Computed values

Within transition-state theory on optB88-vdW//r2SCAN+rVV10, the reaction Ru(acac)2(CO)2 → Ru(acac)(CO)2* + acac* (Ru(acac)2(CO)2 = bis(acetylacetonato)dicarbonylruthenium) at a full inhibitor layer of aniline (bound by aniline → C6H6N* + ½ H2; 5.4 per nm²), less one molecule per cell, on clean Cu(111) (surface cell area 1.48 nm², p = 10 Pa) (remark: not checked against measurements; a higher saddle may lie on the way; a surface atom is drawn up, over an unknown barrier; an unconfirmed saddle; the inhibitors move aside, over an unknown barrier; with estimated vibrations) is found to have a lg(k/s⁻¹) for the reaction starting from the adsorbed state, 250 °C of -9.0.

H2 adsorbed on TiN(111), with a full layer of O in the places of the next N, and H on one O in three, carrying the product of O-H* + Ru(EtCp)(NC4H4) → O-Ru(EtCp)* + pyrrole (0.93 nm² cell) was studied in r2SCAN+rVV10 (remark: the precursor's own reaction is doubtful), where its dipole moment change per cell upon adsorption (positive end outward = positive) equals -0.02 e Å, its adsorbate-induced work function shift equals 0.03 eV, its ZPE correction to E$_{ads}$ equals 0.06 eV and its harmonic-limit adsorption entropy at 250 °C, 1 bar equals -78 J/(mol K).

The reaction O-H* + Mo(NtBu)2(NMe2)2 → O-Mo(NtBu)2(NMe2)* + HNMe2 (Mo(NtBu)2(NMe2)2 = bis(tert-butylimido)bis(dimethylamido)molybdenum) on (0001) surface of wurtzite CoO bearing 5.7 bridging OH groups per square nanometre, representing cobalt native oxide (surface cell area 1.40 nm², p = 10 Pa) was studied in transition-state theory on r2SCAN+rVV10 (remark: this method missed its lab check on sticking probabilities), where its base-10 logarithm of the per-site net rate in s⁻¹ at 150 °C, assuming no competing reactions equals 4.2, its base-10 logarithm of the per-site net rate in s⁻¹ at 250 °C, assuming no competing reactions equals 4.1, its base-10 logarithm of the per-site net rate in s⁻¹ at 350 °C, assuming no competing reactions equals 4.1 and its base-10 logarithm of the per-site net rate in s⁻¹ at 450 °C, assuming no competing reactions equals 4.0.

Within transition-state theory on optB88-vdW//r2SCAN+rVV10, the reaction MoO2Cl2 → MoO2Cl* + Cl* at a full inhibitor layer of (dimethylamino)trimethylsilane (bound by SiMe3(NMe2) + F* → C2H6N* + SiC3H9F; 2.5 per nm²) on amorphous HfO2 with 6.7 F per nm² (1.19 nm² cell, gas at 10 Pa) (remark: not checked against measurements; from a constrained structure, not a true saddle; one patch of a glass that a learned potential made; the slab has a lower form; with estimated vibrations) is found to have a lg(k/s⁻¹) for the reaction starting from the adsorbed state, 400 °C of 9.1.

Within transition-state theory on optB88-vdW//r2SCAN+rVV10, the reaction O-H* + Ru(tmm)(CO)3 → O-Ru(CO)3(tmm·H)* (Ru(tmm)(CO)3 = tricarbonyl(trimethylenemethane)ruthenium) on hydroxylated rutile SnO$_2$(110) carrying 4.7 terminal OH per nm² and 4.7 bridging OH per nm² (surface cell area 1.29 nm², p = 10 Pa) (remark: r2SCAN+rVV10 missed its lab check on sticking probabilities; a lower path may exist; other bonds change too; sensitive to the slab's thickness; the product can fall back, so it assumes a further step that takes 1 s) is found to have a base-10 logarithm of the per-site net rate in s⁻¹ at 150 °C, assuming no competing reactions of -9.7, a base-10 logarithm of the per-site net rate in s⁻¹ at 250 °C, assuming no competing reactions of -10.5, a base-10 logarithm of the per-site net rate in s⁻¹ at 350 °C, assuming no competing reactions of -11.0 and a base-10 logarithm of the per-site net rate in s⁻¹ at 450 °C, assuming no competing reactions of -11.4.

Within transition-state theory on HSE06-D3(BJ)//r2SCAN+rVV10, the reaction HfCl4 → HfCl3* + Cl* (opening one of the surface's Si-O bonds) on low-cristobalite SiO$_2$(101) carrying 4.9 surface-bound OCH$_3$ species per nm² (surface cell area 1.63 nm², p = 10 Pa) (remark: r2SCAN+rVV10 missed its lab check on sticking probabilities; a higher saddle may lie on the way; the product can fall back, so it assumes a further step that takes 1 s; with estimated vibrations) is found to have a base-10 logarithm of the per-site net rate in s⁻¹ at 150 °C, assuming no competing reactions of -20.8, a base-10 logarithm of the per-site net rate in s⁻¹ at 250 °C, assuming no competing reactions of -19.7, a base-10 logarithm of the per-site net rate in s⁻¹ at 350 °C, assuming no competing reactions of -18.9 and a base-10 logarithm of the per-site net rate in s⁻¹ at 450 °C, assuming no competing reactions of -18.3.

Within transition-state theory on optB88-vdW//r2SCAN+rVV10, Si3H8 adsorbed on bare Si0.5Ge0.5(100), with buckled dimers (p(2×2)) (1.22 nm² cell, gas at 10 Pa) (remark: not checked against measurements; one random arrangement of the alloy) is found to have a log10 of the equilibrium site occupancy (fraction of sites) by the intact molecule at 250 °C, neglecting reactions of -5.4.

Within transition-state theory on optB88-vdW//r2SCAN+rVV10 (no better than guessing on published processes), the initial uptake of tricarbonyl(trimethylenemethane)ruthenium with no inhibitor on bare Ru(0001) versus bare amorphous Al2O3 (precursor at 10 Pa) (remark: r2SCAN+rVV10 missed its lab check on sticking probabilities; first steps on ideal surfaces, not a film's selectivity; one patch of a glass that a learned potential made; the limits are for a further step that takes 1 s or no time; this approach missed its lab check on selectivity; uptake on Ru(0001) may be too high) is found to have a lower limit of the log₁₀ uptake-rate ratio, Ru(0001) to bare Al$_2$O$_3$, at 150 °C of 0.0, a lower limit of the log₁₀ uptake-rate ratio, Ru(0001) to bare Al$_2$O$_3$, at 250 °C of 0.3, a lower limit of the log₁₀ uptake-rate ratio, Ru(0001) to bare Al$_2$O$_3$, at 350 °C of 0.9, an upper-bound log10 uptake-rate ratio, Ru(0001) to bare Al$_2$O$_3$, at 150 °C of 3.0, an upper-bound log10 uptake-rate ratio, Ru(0001) to bare Al$_2$O$_3$, at 250 °C of 3.1 and an upper-bound log10 uptake-rate ratio, Ru(0001) to bare Al$_2$O$_3$, at 350 °C of 3.1.